First-principles data

compound & symmetry & case & theory & volume [Å³ per atom] \\
\hline
ScIr$_{2}$Al$_{3}$ & P6/mmm, No. 191 & - & DFT (PBEsol) & 16 \\
CdGa$_{4}$Bi$_{4}$Te & R3m, No. 160 & - & DFT (PBEsol) & 32 \\
Ir2In2B & Immm & - & DFT (PBEsol) & 16 \\
CuAu-I ordered InGaAs$_{2}$ & - & - & DFT (PBEsol) & 25 \\
MgHgS$_{2}$ & P3m1, No. 156 & - & DFT-LDA & 23 \\
Cu$_{2}$ZnI$_{4}$ & I$\bar{4}$2m, No. 121 & +1% uniaxial strain along [100] & DFT (PBEsol) & 30 \\
Ta$_{4}$ZrTi$_{3}$Si$_{4}$ & C2/m, No. 12 & - & PET-OMat-S (machine-learned potential) & 16 \\
HfVInC & P-3m1 & - & DFT (r2SCAN) & 16 \\